Calculated properties

transition-state theory on ωB97M-V//r2SCAN+rVV10 predicts that H2 adsorbed on a full inhibitor layer of acetylacetone (enol) (bound by Hacac + OH* → C5H7O2* + H2O; 3.6 per nm²) on amorphous Al2O3 with 7.2 OH per nm² (1.11 nm² cell, gas at 10 Pa) (remark: r2SCAN+rVV10 missed its lab check on layers' densities and losses; one patch of a glass that a learned potential made; the slab has a lower form) has a log10 of the equilibrium fractional coverage by the intact molecule at 250 °C, ignoring reactions of -7.7. transition-state theory on optB88-vdW//r2SCAN+rVV10 predicts that tetrakis(dimethylamido)hafnium adsorbed on a full inhibitor layer of 2,2,6,6-tetramethyl-3,5-heptanedione (enol) (bound by Hthd + OH* → C11H19O2* + H2O; 1.4 per nm²) on amorphous SiO2 with 4.1 OH per nm² (1.45 nm² cell, gas at 10 Pa) (remark: not checked against measurements; one patch of a glass that a learned potential made; the reference layer relaxed to a lower form; the slab has a lower form; with estimated vibrations) has a log10 of the equilibrium fractional coverage by the intact molecule at 250 °C, ignoring reactions of -4.9. transition-state theory on r2SCAN+rVV10 gives tricarbonyl(2,3-dimethylbutadiene)ruthenium adsorbed on Mo(110), with half a layer of O in threefold hollows (2×1) (1.12 nm² cell, gas at 10 Pa) (remark: not checked against measurements; includes a rearrangement of the surface) a log10 of the equilibrium fractional coverage by the intact molecule at 250 °C, ignoring reactions of 0.0. transition-state theory on optB88-vdW//r2SCAN+rVV10 gives benzaldehyde adsorbed on amorphous Si3N4 with 4.3×10¹⁴ cm⁻² NH2 and 4.3×10¹⁴ cm⁻² NH (cell footprint 1.16 nm², gas pressure set to 10 Pa) (remark: not checked against measurements; one patch of a glass that a learned potential made; the slab has a lower form) a log10 of the equilibrium fractional coverage by the intact molecule at 250 °C, ignoring reactions of -5.4. transition-state theory on optB88-vdW//r2SCAN+rVV10 predicts that RuO4 adsorbed on a full inhibitor layer of ethanol (bound by EtOH → C2H5O* + ½ H2; 5.7 per nm²), less one molecule per cell, on pristine Ru(0001) (cell footprint 1.57 nm², gas pressure set to 10 Pa) (remark: not checked against measurements; the adsorbed precursor is ionized, so this holds only at about one per cell; with estimated vibrations) has a log10 of the equilibrium fractional coverage by the intact molecule at 250 °C, ignoring reactions of -1.4. transition-state theory on r2SCAN+rVV10 predicts that HfCl4 adsorbed on a full inhibitor layer of 1,2-ethanedithiol (bound by ethanedithiol → C2H4* + 2 S* + H2; 2.0 per nm²) on pristine W(110) (cell footprint 1.48 nm², gas pressure set to 10 Pa) (remark: not checked against measurements; the inhibitors move aside, over an unknown barrier; with estimated vibrations) has a log10 of the equilibrium fractional coverage by the intact molecule at 250 °C, ignoring reactions of -3.7. transition-state theory on rev-vdW-DF2//r2SCAN+rVV10 gives (cyclopentadienyl)tris(dimethylamido)hafnium adsorbed on a full inhibitor layer of 2,2,6,6-tetramethyl-3,5-heptanedione (enol) (bound by Hthd → C11H19O2* + ½ H2; 1.3 per nm²), less one molecule per cell, on bare Cu(111) (1.48 nm² cell, gas at 10 Pa) (remark: not checked against measurements; with estimated vibrations) a log10 of the equilibrium fractional coverage by the intact molecule at 250 °C, ignoring reactions of -4.6. transition-state theory on optB88-vdW//r2SCAN+rVV10 gives HfCl4 adsorbed on a full inhibitor layer of butylphosphonic acid (bound by BuPO3H2 → PC4H10O3* + ½ H2; 5.6 per nm²) on bare TiN(100) (1.78 nm² cell, gas at 10 Pa) (remark: not checked against measurements; its electronic state is in doubt; with estimated vibrations) a log10 of the equilibrium fractional coverage by the intact molecule at 250 °C, ignoring reactions of -9.3. transition-state theory on optB88-vdW//r2SCAN+rVV10 predicts that tetrakis(dimethylamido)titanium adsorbed on a full inhibitor layer of butanethiol (bound by BuSH + OH* → C4H9S* + H2O; 2.7 per nm²), less one molecule per cell, on amorphous TiO2 with 4.1 OH per nm² (1.46 nm² cell, gas at 10 Pa) (remark: not checked against measurements; one patch of a glass that a learned potential made; with estimated vibrations) has a log10 of the equilibrium fractional coverage by the intact molecule at 250 °C, ignoring reactions of -0.7. transition-state theory on HSE06-D3(BJ)//r2SCAN+rVV10 gives (dimethylamino)trimethylsilane adsorbed on Si(100)-(2×1):H with one H per dimer atom (cell footprint 1.18 nm², gas pressure set to 10 Pa) (remark: not checked against measurements) a log10 of the equilibrium fractional coverage by the intact molecule at 250 °C, ignoring reactions of -8.3. transition-state theory on rev-vdW-DF2//r2SCAN+rVV10 gives tetrakis(ethylmethylamido)hafnium adsorbed on a full inhibitor layer of aniline (bound by aniline + OH* → C6H6N* + H2O; 4.2 per nm²) on amorphous HfO2 with 6.7×10¹⁴ OH/cm² (cell footprint 1.19 nm², gas pressure set to 10 Pa) (remark: not checked against measurements; crowded by its periodic images; one patch of a glass that a learned potential made; with estimated vibrations) a log10 of the equilibrium fractional coverage by the intact molecule at 250 °C, ignoring reactions of -10.4. transition-state theory on rev-vdW-DF2//r2SCAN+rVV10 predicts that MoCl5 adsorbed on a full inhibitor layer of aniline (bound by aniline → aniline*; 1.8 per nm²), less one molecule per cell, on pristine Pt(111) (cell footprint 1.67 nm², gas pressure set to 10 Pa) (remark: not checked against measurements; with estimated vibrations) has a log10 of the equilibrium fractional coverage by the intact molecule at 400 °C, ignoring reactions of 0.0. transition-state theory on HSE06-D3(BJ)//r2SCAN+rVV10 gives tricarbonyl(trimethylenemethane)ruthenium adsorbed on a full inhibitor layer of acetylacetone (enol) (bound by Hacac + OH* → C5H7O2* + H2O; 2.8 per nm²), less one molecule per cell, on Cu2O(100) with 5.6 bridging OH per nm² (a model of copper's native oxide) (1.43 nm² cell, gas at 10 Pa) (remark: not checked against measurements; with estimated vibrations) a log10 of the equilibrium fractional coverage by the intact molecule at 250 °C, ignoring reactions of -7.7. transition-state theory on HSE06-D3(BJ)//r2SCAN+rVV10 gives Hf(NO3)4 adsorbed on amorphous MoO3 with 4.1 OH per nm² (a model of molybdenum's native oxide) (1.46 nm² cell, gas at 10 Pa) (remark: not checked against measurements; one patch of a glass that a learned potential made) a log10 of the equilibrium fractional coverage by the intact molecule at 250 °C, ignoring reactions of -8.2. transition-state theory on HSE06-D3(BJ)//r2SCAN+rVV10 gives tricarbonyl(trimethylenemethane)ruthenium adsorbed on a full inhibitor layer of aniline (bound by aniline + OH* → C6H6N* + H2O; 3.9 per nm²) on amorphous Ta2O5 with 4.7×10¹⁴ OH/cm² (cell footprint 1.27 nm², gas pressure set to 10 Pa) (remark: not checked against measurements; one patch of a glass that a learned potential made; the slab has a lower form; with estimated vibrations) a log10 of the equilibrium fractional coverage by the intact molecule at 250 °C, ignoring reactions of -9.1. transition-state theory on rev-vdW-DF2//r2SCAN+rVV10 predicts that tricarbonyl(trimethylenemethane)ruthenium adsorbed on a full inhibitor layer of aniline (bound by aniline → C6H6N* + H*; 4.5 per nm²) on pristine C54-TiSi2(001) (cell footprint 1.57 nm², gas pressure set to 10 Pa) (remark: not checked against measurements; the slab has a lower form; with estimated vibrations) has a log10 of the equilibrium fractional coverage by the intact molecule at 250 °C, ignoring reactions of -11.2. transition-state theory on r2SCAN+rVV10 gives MoCl5 adsorbed on a full inhibitor layer of acetylacetone (enol) (bound by Hacac + OH* → C5H7O2* + H2O; 3.0 per nm²) on hydroxylated m-ZrO2(-111), bridging OH coverage 4.5 nm⁻² (cell footprint 1.33 nm², gas pressure set to 10 Pa) (remark: not checked against measurements; the adsorbed precursor is ionized, so this holds only at about one per cell; with estimated vibrations) a log10 of the equilibrium fractional coverage by the intact molecule at 400 °C, ignoring reactions of -8.2.